Computed values

| Formula | Symmetry | System | Method | Remark | Result |
|---|---|---|---|---|---|
| InAs | F-43m | in tension along [211], other stresses relaxed | RPBE | - | true tensile stress (at 15% tensile strain) 7.31 GPa; true tensile stress (at 17.5% tensile strain) 7.55 GPa; true tensile stress (at 20% tensile strain) 7.29 GPa |
| cubic Ru (elemental ruthenium) | Fm-3m | in tension along [221], other stresses relaxed | RPBE | past the first instability in r2SCAN | true tensile stress (at 5% tensile strain) 20.8 GPa; true tensile stress (at 7.5% tensile strain) 28.1 GPa; true tensile stress (at 10% tensile strain) 33.8 GPa; true tensile stress (at 12.5% tensile strain) 37.5 GPa; true tensile stress (at 15% tensile strain) 38.2 GPa; true tensile stress (at 16.2% tensile strain) 37.5 GPa |
| Cu | Fm-3m | ordered alloy with Ni on 1 of 16 Cu sites, neutral Cu15Ni cell of symmetry Im-3m, in tension along [110], other stresses relaxed | DFT (r2SCAN) | - | true tensile stress (at 1% tensile strain) 1.52 GPa; true tensile stress (at 2.5% tensile strain) 3.36 GPa; true tensile stress (at 5% tensile strain) 5.20 GPa; true tensile stress (at 6.2% tensile strain) 5.67 GPa; true tensile stress (at 7.5% tensile strain) 5.80 GPa; true tensile stress (at 8.8% tensile strain) 5.62 GPa |